Simulation summary

At the HSE level, Cd<sub>3</sub>BaBr<sub>8</sub> [R-3m] shows a calculated E<sub>g</sub> of 3.72 eV.